Q: What does r²SCAN+U, quasi-harmonic to first order give for Y₄Cr₂NbSbO₁₄ (#5)?
A: The orientation-averaged CLTE at room temperature calculated with r²SCAN+U is 8.3 ppm/°C, the mean linear thermal expansion coefficient from 300 to 1000 K calculated with r2SCAN+U is 9.6 ppm/°C, the average Grüneisen parameter at room temperature (r2SCAN+U) is 1.73 and the r2SCAN+U thermal pressure coefficient at room temperature is 4.52 MPa/K.

Q: What does r²SCAN+U, quasi-harmonic to first order give for BaSrTh₂V₄O₁₂ (#6)?
A: The orientation-averaged CLTE at room temperature calculated with r²SCAN+U is 6.8 ppm/°C, the mean linear thermal expansion coefficient from 300 to 1000 K calculated with r2SCAN+U is 8.1 ppm/°C, the average Grüneisen parameter at room temperature (r2SCAN+U) is 1.24 and the r2SCAN+U thermal pressure coefficient at room temperature is 3.33 MPa/K.

Q: What does r²SCAN+U, quasi-harmonic to first order give for Li₂VO₃ (#12)?
A: The orientation-averaged CLTE at room temperature calculated with r²SCAN+U is 18.0 ppm/°C, the average Grüneisen parameter at room temperature (r2SCAN+U) is 1.64 and the r2SCAN+U thermal pressure coefficient at room temperature is 5.82 MPa/K.

Task: estimate the r²SCAN+U, quasi-harmonic to first order result for CuBe₃AlO₅ (#160).
Answer: orientation-averaged CLTE at room temperature calculated with r²SCAN+U 5.2 ppm/°C, mean linear thermal expansion coefficient from 300 to 1000 K calculated with r2SCAN+U 7.9 ppm/°C, average Grüneisen parameter at room temperature (r2SCAN+U) 1.01, r2SCAN+U thermal pressure coefficient at room temperature 3.11 MPa/K, coefficient of linear thermal expansion (CLTE) in the a direction at room temperature calculated with r²SCAN+U 5.7 ppm/°C and r2SCAN+U linear CTE along b at room temperature 5.7 ppm/°C

Q: What does r²SCAN+U, quasi-harmonic to first order give for LaTiRuO₆ (#182)?
A: The orientation-averaged CLTE at room temperature calculated with r²SCAN+U is 4.5 ppm/°C, the mean linear thermal expansion coefficient from 300 to 1000 K calculated with r2SCAN+U is 5.7 ppm/°C, the average Grüneisen parameter at room temperature (r2SCAN+U) is 0.83 and the r2SCAN+U thermal pressure coefficient at room temperature is 1.98 MPa/K.

Q: What does r²SCAN+U, quasi-harmonic to first order give for 2H-CuCrO₂?
A: The orientation-averaged CLTE at room temperature calculated with r²SCAN+U is 4.9 ppm/°C, the mean linear thermal expansion coefficient from 300 to 1000 K calculated with r2SCAN+U is 6.4 ppm/°C, the average Grüneisen parameter at room temperature (r2SCAN+U) is 0.80, the r2SCAN+U thermal pressure coefficient at room temperature is 2.26 MPa/K, the coefficient of linear thermal expansion (CLTE) in the a direction at room temperature calculated with r²SCAN+U is 7.0 ppm/°C and the r2SCAN+U linear CTE along b at room temperature is 7.0 ppm/°C.

Q: What does r²SCAN+U, quasi-harmonic to first order give for Cd₃MnO₄ (#139)?
A: The orientation-averaged CLTE at room temperature calculated with r²SCAN+U is 13.6 ppm/°C, the mean linear thermal expansion coefficient from 300 to 1000 K calculated with r2SCAN+U is 14.7 ppm/°C, the average Grüneisen parameter at room temperature (r2SCAN+U) is 2.06 and the r2SCAN+U thermal pressure coefficient at room temperature is 5.99 MPa/K.

Q: What does r²SCAN+U, quasi-harmonic to first order give for MgRh₂TiO₆ (#146)?
A: The orientation-averaged CLTE at room temperature calculated with r²SCAN+U is 5.9 ppm/°C, the mean linear thermal expansion coefficient from 300 to 1000 K calculated with r2SCAN+U is 7.5 ppm/°C, the average Grüneisen parameter at room temperature (r2SCAN+U) is 1.28 and the r2SCAN+U thermal pressure coefficient at room temperature is 3.76 MPa/K.